DFT results

[r²SCAN+rVV10 on rescaled r²SCAN geometries] Nb4N3 [I4/mmm], Cl trapped at a vacancy of Nb, the lowest of the inequivalent Nb sites (remark: not checked against measurements): log10 of the vacancies per host atom needed to trap half of the Cl (100 °C) = -39.4, log10 of the vacancies per host atom needed to trap half of the Cl (400 °C) = -22.3, log10 of the vacancies per host atom needed to trap half of the Cl (800 °C) = -14.3
[r²SCAN+rVV10//rev-vdW-DF2] BH2 on I/Mo(321) at an I precoverage of 6.3 atoms/nm², 1.11 nm² cell (remark: the same calculation in rev-vdW-DF2 missed its lab check on clean surfaces): formation energy (against BH3(g) and H2(g)) = -2.36 eV, change in adsorption energy from the clean surface (positive if weaker) = 0.60 eV
[rev-vdW-DF2 on r²SCAN+rVV10 geometries] a-Si:H (10% H, H12Si108 cell), reaction Si-H + HBr → Si-Br + H2 of one molecule with one Si-H bond, at one 1.5 Å bond picked as typical, with the attacked Si bonded to 2 H and 2 Si, and the leaving H to 1 Si (remark: the same calculation in r2SCAN+rVV10 missed its lab check on reaction energies; a learned potential made the glass; some cells of the glass have a lower form; the molecule splits at another bond first): reaction energy (from the free gas and the empty glass, with the by-product removed to the gas, negative if favourable) = -0.30 eV
[DFT-r2SCAN] amorphous In-Ga-Zn oxide (In:Ga:Zn = 1:4:1), O atom (bonded to 2 Ga and 1 Zn at 1.81 to 2.09 Å), defect-free, quenched sample 5 (remark: such values missed their lab check; a learned potential made the glass): quadrupole coupling C_Q of ¹⁷O = 4.43 MHz, field-gradient asymmetry η = 0.48